Computed values

When the reaction CCTBA → Co2(CO)5(C6H10)* + CO (CCTBA = dicobalt hexacarbonyl tert-butylacetylene) on OH-terminated amorphous SiO2 (4.1 OH nm⁻²) (1.45 nm² of surface per supercell) is calculated with r2SCAN+rVV10 (remark: this method missed its lab check on barriers; an approximate top, which may be no true saddle; an unconfirmed saddle; one patch of a glass that a learned potential made; the saddle may be that of another motion; the slab has a lower form), the ΔE‡ relative to the separated reactants is 0.69 eV.
We ran r2SCAN+rVV10 on the reaction Ru(PhEt)(Et-chd) → Ru(PhEt)* + Et-chd* (Ru(PhEt)(Et-chd) = (1-ethyl-1,4-cyclohexadiene)(ethylbenzene)ruthenium) at a full inhibitor layer of aniline (bound by aniline → C6H6N* + ½ H2; 5.4 per nm²) on bare Cu(111) (1.48 nm² cell) (remark: not checked against measurements; a surface atom is drawn up, over an unknown barrier; from a constrained structure, not a true saddle) and found that its ΔE‡ relative to the separated reactants is 3.33 eV, its activation barrier relative to the adsorbed state is 4.01 eV and its transition-state destabilization by the inhibitor (positive if raised), inhibited minus uninhibited surface at their respective best sites is 3.60 eV.
When the reaction Mo(CO)6 → Mo(CO)5* + CO* at a full inhibitor layer of hexanethiol (bound by HexSH → C6H13S* + ½ H2; 5.9 per nm²) on bare Mo(110) (1.54 nm² cell) is calculated with optB88-vdW//r2SCAN+rVV10 (remark: not checked against measurements; a structure isn't fully relaxed; the inhibitors move aside, over an unknown barrier; the top may be a constrained point on the way into the layer), the ΔE‡ relative to the separated reactants is 4.83 eV and the transition-state destabilization by the inhibitor (positive if raised), inhibited minus uninhibited surface at their respective best sites is 9.15 eV.
We ran optB88-vdW//r2SCAN+rVV10 on the reaction N-H* + HfCl4 → N-HfCl3* + HCl at a full inhibitor layer of pinacolborane (bound by HBpin + H* → BC6H12O2* + H2; 1.7 per nm²), less one molecule per cell, on amorphous Si3N4 surface with 4.3 NH2 nm⁻² and 4.3 NH nm⁻² (1.16 nm² of surface per supercell) (remark: not checked against measurements; its edge-sharing tetrahedra may be unusually reactive; one patch of a glass that a learned potential made; the slab has a lower form) and found that its ΔE‡ relative to the separated reactants is -1.19 eV, its activation barrier relative to the adsorbed state is 0.84 eV, its transition-state destabilization by the inhibitor (positive if raised), inhibited minus uninhibited surface at their respective best sites is 0.03 eV, its reaction energy from the separated reactants to the adsorbed products is -1.33 eV and its ΔE_rxn (separated reactants → separated products) is -0.72 eV.